Simulation summary

## tetragonal SrZnPdGe2 (space group I-4m2)
r²SCAN+SOC results
density of states within about 0.2 eV of the Fermi energy: 0.318 states/eV per atom

## Ti2Rh2Co3Ni (space group Fmmm), +1.2% uniaxial strain along [001]
WC results
density of states within about 0.2 eV of the Fermi energy: 1.148 states/eV per atom